With r2SCAN molecular dynamics, we obtain for the recoil ejection of Si from the surface of bare NiSi(010), in the setting Pnma, whose b is the shortest axis (kick along the outward normal to the Si atom, which has 4 Si-Ni and 1 Si-Si bonds to the surface and lies 0.01 Å below the highest atom, 1.13 nm² cell at 0 K) (remark: not checked against measurements) an estimated residual outward kinetic energy of Si after escape, for a recoil energy of 7.208 eV of 0.01 eV and an estimated residual outward kinetic energy of Si after escape, for a recoil energy of 8.932 eV of 2.20 eV.